compound, case, method, remark, ¹⁷O quadrupole coupling C_Q (eQV_zz/h) [MHz], electric field gradient asymmetry parameter
amorphous InGaZnO4 (cooled at 3 K/ps), "O atom (neighbours Ga at 1.82 Å (which has 4 O), Zn at 1.97 Å (3 O), Zn at 2.02 Å (5 O); 2.73 Å from the defect) at an O vacancy holding one H (charge +1; as H on metal; the missing O was bonded to 1 In, 1 Ga and 1 Zn; nearest metals In at 1.7 Å, Ga at 2.1 Å, Zn at 2.2 Å, Zn at 2.8 Å and Ga at 3.0 Å)", r2SCAN meta-GGA, such values missed their lab check; a learned potential made the glass, 3.50, 0.16